TiW6Cr (P4/mmm) was studied in r2SCAN, where its titanium 3d occupation number per atom equals 2.9, its titanium 3d band centre (filled states only, Fermi level at zero) equals -1.83 eV, its tungsten 5d occupation number per atom equals 5.0, its tungsten 5d band centre (filled states only, Fermi level at zero) equals -2.70 eV, its chromium 3d occupation number per atom equals 5.2 and its chromium 3d band centre (filled states only, Fermi level at zero) equals -1.95 eV.
Ca₄PdZn (P4/mmm) was studied in r2SCAN, where its palladium 4d occupation number per atom equals 9.7, its palladium 4d band centre (filled states only, Fermi level at zero) equals -2.92 eV, its zinc 3d occupation number per atom equals 10 and its zinc 3d band centre (filled states only, Fermi level at zero) equals -7.21 eV.
C₁₀H₄BrFO₃ (P2₁2₁2₁) was studied in r²SCAN+rVV10, where its carbon 2p occupation number per atom equals 2.5, its band center ε_2p − E_VBM of occupied C states equals -5.30 eV, its hydrogen 1s occupation number per atom equals 0.7, its band center ε_1s − E_VBM of occupied H states equals -6.10 eV, its oxygen 2p occupation number per atom equals 4.3 and its band center ε_2p − E_VBM of occupied O states equals -3.80 eV.
Nb₃Si(PO₄)₆ (R3) was studied in r2SCAN, where its niobium 4d occupation number per atom equals 2.4, its band center ε_4d − E_VBM of occupied Nb states equals -7.19 eV, its silicon 3p occupation number per atom equals 0.7, its band center ε_3p − E_VBM of occupied Si states equals -9.95 eV, its phosphorus 3p occupation number per atom equals 1.0 and its band center ε_3p − E_VBM of occupied P states equals -8.71 eV.
C14H10O2N4 (P-1) was studied in r²SCAN+rVV10, where its carbon 2p occupation number per atom equals 2.6, its band center ε_2p − E_VBM of occupied C states equals -5.06 eV, its hydrogen 1s occupation number per atom equals 0.7, its band center ε_1s − E_VBM of occupied H states equals -5.91 eV, its oxygen 2p occupation number per atom equals 4.1 and its band center ε_2p − E_VBM of occupied O states equals -4.79 eV.
Re₇B₃ (P6₃mc) was studied in r2SCAN, where its rhenium 5d occupation number per atom equals 5.9, its rhenium 5d band centre (filled states only, Fermi level at zero) equals -3.89 eV, its boron 2p occupation number per atom equals 2.6 and its boron 2p band centre (filled states only, Fermi level at zero) equals -5.39 eV.
LaY5Au6 (Cmmm) was studied in r2SCAN, where its lanthanum 5d occupation number per atom equals 2.4, its lanthanum 5d band centre (filled states only, Fermi level at zero) equals -2.47 eV, its lanthanum 4f occupation number per atom equals 0.2, its lanthanum 4f band centre (filled states only, Fermi level at zero) equals -2.19 eV, its yttrium 4d occupation number per atom equals 2.1 and its yttrium 4d band centre (filled states only, Fermi level at zero) equals -2.60 eV.
La₃Al₅O₁₂ garnet was studied in r2SCAN, where its lanthanum 5d occupation number per atom equals 1.1, its band center ε_5d − E_VBM of occupied La states equals -2.45 eV, its lanthanum 4f occupation number per atom equals 0.2, its band center ε_4f − E_VBM of occupied La states equals -1.47 eV, its aluminum 3p occupation number per atom equals 0.7 and its band center ε_3p − E_VBM of occupied Al states equals -3.23 eV.
Within r2SCAN, Ni6SiSe2 (I4mm) is found to have a nickel 3d occupation number per atom of 8.9, a nickel 3d band centre (filled states only, Fermi level at zero) of -2.20 eV, a silicon 3p occupation number per atom of 3.1, a silicon 3p band centre (filled states only, Fermi level at zero) of -5.22 eV, a selenium 4p occupation number per atom of 4.5 and a selenium 4p band centre (filled states only, Fermi level at zero) of -5.21 eV.
Within r2SCAN, Sc₂CoGa₈ (P4/mmm) is found to have a scandium 3d occupation number per atom of 2.1, a scandium 3d band centre (filled states only, Fermi level at zero) of -2.41 eV, a cobalt 3d occupation number per atom of 8.0, a cobalt 3d band centre (filled states only, Fermi level at zero) of -1.92 eV, a gallium 4s occupation number per atom of 1.1 and a gallium 4s band centre (filled states only, Fermi level at zero) of -6.72 eV.
Within r2SCAN, TbIr2Ge2 (P4/nmm) is found to have a germanium 4p occupation number per atom of 2.8 and a germanium 4p band centre (filled states only, Fermi level at zero) of -4.22 eV.
Within r2SCAN, LaPd₆Sn (P4/mmm) is found to have a lanthanum 5d occupation number per atom of 2.2, a lanthanum 5d band centre (filled states only, Fermi level at zero) of -2.98 eV, a lanthanum 4f occupation number per atom of 0.3, a lanthanum 4f band centre (filled states only, Fermi level at zero) of -2.54 eV, a palladium 4d occupation number per atom of 9.3 and a palladium 4d band centre (filled states only, Fermi level at zero) of -2.84 eV.
FeNiSb6 (C2/m) was studied in r2SCAN, where its antimony 5p occupation number per atom equals 3.3 and its antimony 5p band centre (filled states only, Fermi level at zero) equals -3.12 eV.
Within r2SCAN, Ti3VGa2 (P-3m1) is found to have a titanium 3d occupation number per atom of 2.9, a titanium 3d band centre (filled states only, Fermi level at zero) of -1.54 eV, a vanadium 3d occupation number per atom of 3.9, a vanadium 3d band centre (filled states only, Fermi level at zero) of -1.39 eV, a gallium 4s occupation number per atom of 1.2 and a gallium 4s band centre (filled states only, Fermi level at zero) of -6.92 eV.
Within r²SCAN+rVV10, ZrNBr (R-3m) is found to have a zirconium 4d occupation number per atom of 2.1, a band center ε_4d − E_VBM of occupied Zr states of -3.29 eV, a nitrogen 2p occupation number per atom of 4.1, a band center ε_2p − E_VBM of occupied N states of -2.75 eV, a bromine 4p occupation number per atom of 5.3 and a band center ε_4p − E_VBM of occupied Br states of -2.61 eV.
Within r2SCAN, parkerite-type Rh₃Bi₂Se₂ is found to have a selenium 4p occupation number per atom of 4.3 and a selenium 4p band centre (filled states only, Fermi level at zero) of -4.07 eV.
Within r²SCAN+U, CaMg₃₀FeO₃₂ (P4/mmm) is found to have an iron 3d occupation number per atom of 6.2, a band center ε_3d − E_VBM of occupied Fe states of -3.24 eV, an oxygen 2p occupation number per atom of 5.5 and a band center ε_2p − E_VBM of occupied O states of -3.87 eV.
Within r²SCAN+U, Fe₇(P₆TeO₂₄)(PO₄)₆ (P1) is found to have a tellurium 5p occupation number per atom of 1.3, a band center ε_5p − E_VBM of occupied Te states of -8.20 eV, an oxygen 2p occupation number per atom of 4.9 and a band center ε_2p − E_VBM of occupied O states of -2.91 eV.
MnC10O2N8H8 (P-1) was studied in r²SCAN+rVV10, where its manganese 3d occupation number per atom equals 5.1, its band center ε_3d − E_VBM of occupied Mn states equals -1.81 eV, its carbon 2p occupation number per atom equals 2.4, its band center ε_2p − E_VBM of occupied C states equals -5.85 eV, its oxygen 2p occupation number per atom equals 4.6 and its band center ε_2p − E_VBM of occupied O states equals -4.19 eV.
Within r²SCAN+rVV10, Rb₂Sc₂PaSe₆ (C2/m) is found to have a selenium 4p occupation number per atom of 4.7 and a band center ε_4p − E_VBM of occupied Se states of -3.24 eV.
Within r2SCAN, LaSn5 (Immm) is found to have a tin 5p occupation number per atom of 2.5 and a tin 5p band centre (filled states only, Fermi level at zero) of -2.93 eV.
Within r2SCAN, ScRu₂RhC (P4/mmm) is found to have a scandium 3d occupation number per atom of 1.7, a scandium 3d band centre (filled states only, Fermi level at zero) of -2.40 eV, a ruthenium 4d occupation number per atom of 7.1, a ruthenium 4d band centre (filled states only, Fermi level at zero) of -2.55 eV, a rhodium 4d occupation number per atom of 8.0 and a rhodium 4d band centre (filled states only, Fermi level at zero) of -3.22 eV.
Within r²SCAN+rVV10, C₁₅H₂₀BrNO₃ (P2₁) is found to have a carbon 2p occupation number per atom of 2.8, a band center ε_2p − E_VBM of occupied C states of -4.97 eV, a hydrogen 1s occupation number per atom of 0.7, a band center ε_1s − E_VBM of occupied H states of -5.10 eV, an oxygen 2p occupation number per atom of 4.5 and a band center ε_2p − E_VBM of occupied O states of -3.22 eV.
Ba2Ir2Ge2B (C2/m) was studied in r2SCAN, where its germanium 4p occupation number per atom equals 3.2, its germanium 4p band centre (filled states only, Fermi level at zero) equals -2.94 eV, its boron 2p occupation number per atom equals 2.5 and its boron 2p band centre (filled states only, Fermi level at zero) equals -3.44 eV.
Within r2SCAN, La6Si2Bi (Immm) is found to have a bismuth 6s occupation number per atom of 1.6, a bismuth 6s band centre (filled states only, Fermi level at zero) of -10.97 eV, a bismuth 6p occupation number per atom of 3.6 and a bismuth 6p band centre (filled states only, Fermi level at zero) of -2.60 eV.
Within r2SCAN, SrCo₄Ge₆ (I-42m) is found to have a cobalt 3d occupation number per atom of 8.0, a cobalt 3d band centre (filled states only, Fermi level at zero) of -2.07 eV, a germanium 4s occupation number per atom of 1.5, a germanium 4s band centre (filled states only, Fermi level at zero) of -8.97 eV, a germanium 4p occupation number per atom of 2.8 and a germanium 4p band centre (filled states only, Fermi level at zero) of -3.73 eV.
CaAgTaS4 (Cmcm) was studied in r²SCAN+rVV10, where its silver 4d occupation number per atom equals 9.8, its band center ε_4d − E_VBM of occupied Ag states equals -2.95 eV, its tantalum 5d occupation number per atom equals 3.6, its sulfur 3p occupation number per atom equals 4.8 and its band center ε_3p − E_VBM of occupied S states equals -2.32 eV.
Ca₂Pt₇GaAs₃ (I-4m2) was studied in r2SCAN, where its arsenic 4s occupation number per atom equals 1.6, its arsenic 4s band centre (filled states only, Fermi level at zero) equals -12.30 eV, its arsenic 4p occupation number per atom equals 3.8 and its arsenic 4p band centre (filled states only, Fermi level at zero) equals -4.57 eV.
Within r²SCAN+rVV10, Y4CAs (C2/c) is found to have an yttrium 4d occupation number per atom of 1.9, a carbon 2p occupation number per atom of 3.4, a carbon 2p band centre (filled states only, Fermi level at zero) of -2.07 eV, an arsenic 4s occupation number per atom of 1.5, an arsenic 4s band centre (filled states only, Fermi level at zero) of -10.95 eV and an arsenic 4p occupation number per atom of 3.9.
LaNi2RuB (P4/mmm) was studied in r2SCAN, where its lanthanum 5d occupation number per atom equals 2.3, its lanthanum 5d band centre (filled states only, Fermi level at zero) equals -2.95 eV, its lanthanum 4f occupation number per atom equals 0.3, its lanthanum 4f band centre (filled states only, Fermi level at zero) equals -2.01 eV, its nickel 3d occupation number per atom equals 8.8 and its nickel 3d band centre (filled states only, Fermi level at zero) equals -2.12 eV.
Within r2SCAN, Remeika phase Nd₃Co₄Sn₁₃ (Pm-3n) is found to have a tin 5p occupation number per atom of 2.6 and a tin 5p band centre (filled states only, Fermi level at zero) of -3.27 eV.
Within r2SCAN, MgTa₆C₃S₆ (C2/m) is found to have a tantalum 5d occupation number per atom of 3.8, a carbon 2p occupation number per atom of 3.4, a carbon 2p band centre (filled states only, Fermi level at zero) of -5.18 eV, a sulfur 3p occupation number per atom of 4.7 and a sulfur 3p band centre (filled states only, Fermi level at zero) of -4.28 eV.